Crystal  Symmetry  Case  Functional  Remark  Principal ¹⁷O hyperfine value (smallest in size) [MHz]  Principal ¹⁷O hyperfine value (middle in size) [MHz]  Principal ¹⁷O hyperfine value (largest in size) [MHz]  Core-polarization part of the isotropic ¹⁷O hyperfine coupling [MHz]
monoclinic HfO₂  P2₁/c, #14  Rh interstitial (Rhᵢ), charge 0, spin 1/2, about C1 symmetry, nucleus: O with 3 Hf at 2.10 to 2.14 Å and 1 Rh at 2.22 Å, 2.22 Å from the atom with the most spin  HSE06  this charge is never the stable one  -41.0  -41.4  -69.4  6.88